{"formula": "monoclinic NaLiCoCl₄", "sg": "C2", "xc": "r²SCAN+U+rVV10", "first-neighbor distance r(Co–Cl) [Å]": 2.29, "first-neighbor distance r(Li–Cl) [Å]": 2.39, "first-neighbor distance r(Na–Cl) [Å]": 2.69}
{"formula": "hexagonal BaNiAl₉", "sg": "P6₃/mmc", "xc": "r2SCAN", "electronic density of states at the Fermi level N(E_F) [per eV per atom]": 0.32}